Q: What does r2SCAN, with independent particles give for Hf3CN in No. 12?
A: The thin-film extinction coefficient (k) at λ = 193 nm is 1.45 and the Re(ñ) of the film at 193 nm is 2.18.

Task: estimate the a thermal average over PBEsol's bands (fitted to HSE06's) result for zinc-blende GeSi in No. 216.
Answer: conduction-band conductivity mass m*_σ based on HSE06 band energies 0.283 m0

Q: What does r²SCAN give for Li5SiSb4 in No. 12?
A: The bulk modulus K is 36 GPa.

Q: What does r²SCAN give for Nb3W(010) surface in No. 71?
A: The surface energy γ is 2.52 J/m2.